Calculated properties

## Ti2AlN (space group P63/mmc), Ga on Ti's site
PBEsol on r2SCAN geometries results
remark: not checked against measurements
solution energy of Ga relative to bulk Ga and bulk Ti: 3.15 eV

## exit-channel complex of the gas-phase TaH(CH₃)₂Cl₂ + BH₃ → TaH₂(CH₃)Cl₂ + BH₂CH₃ ligand exchange, singlet state
r2SCAN-D4//ωB97X-D3(BJ) results
remark: not checked against measurements
enthalpy relative to the separated reactants at 298 K: -173.0 kJ/mol

## In replacing Al near the interface of an amorphous Al₂O₃ layer on amorphous InGa₃Zn₂O₈, 5.2 Å from interface 1 in a-Al₂O₃, coordinated by 6 O
r2SCAN meta-GGA results
remark: one site in one model; one charge is only metastable; the same calculation in HSE06 missed its lab check
Et − Ev (+1/0), a-InGa₃Zn₂O₈: 0.29 eV

## B at an Ta site in a-Ta₄₀W₃₅Si₂₅, mean value over the sites sampled
PBEsol on r2SCAN geometries results
remark: not checked against measurements; a learned potential made the glass; only 2 sites gave a value
substitutional defect formation energy (bulk B and bulk Ta reservoirs): 1.82 eV